Calculations on the (100) surface of MgZn2Al2 (space group I4/mmm) (7.7 Å film) with HSEsol (remark: doubtful: it includes the strain energy of another functional's geometry) yield a surface energy of 1.14 J/m2.

With r2SCAN, we obtain for the MnPt$_3$Sb$_8$(0001) surface (space group R$\bar{3}$) (11.1-Å-thick slab) (remark: not the ground state; doubtful: it includes the strain energy of another functional's geometry) a surface energy of 1.04 J/m2.

Calculations on the PdCo$_2$NiGe$_2$(11$\bar{2}$0) surface (space group P3m1) (6.0-Å-thick slab) with r2SCAN (remark: doubtful: it includes the strain energy of another functional's geometry) yield a surface energy of 1.39 J/m2.

Calculations on the BaPdZnAl(11$\bar{2}$0) surface (space group R3m) (8.7-Å-thick slab) with r2SCAN+SOC yield a surface energy of 0.84 J/m2.

With PBEsol, we obtain for the HfZrCu$_3$(0 0 1) surface (space group Cmcm) (8.4-Å-thick slab) a surface energy of 2.08 J/m2.

With PET-OMAD-S (machine-learned potential), we obtain for the Ca$_2$CdBi$_2$(1 0 0) surface (space group Cmc2$_1$) (9.5-Å-thick slab) a surface energy of 0.70 J/m2.

Calculations on the (11-20) surface of CsIBr2 (space group R-3m) (12.8 Å film) with PBEsol yield a surface energy of 0.07 J/m2.

Calculations on the (101) surface of IrO2 (space group P42/mnm) (12.9 Å film) with PBEsol yield a surface energy of 1.94 J/m2.